low-cristobalite SiO2(101) (single-silanol coverage: 4.9 nm⁻²), band of the Si-O stretch of O bonded to Hf and Si (mixed with the Hf-O stretch of O bonded to Hf and Si; one mode per cell) at the reacting site before the step O-HfI3* + H2O → O-HfI2(OH)* + HI (earlier: HfI4 binds at O-H and loses I as HI), supercell cross-section 1.6 nm² / PBEsol / mean bond distance of the stretching bonds: 1.632 Å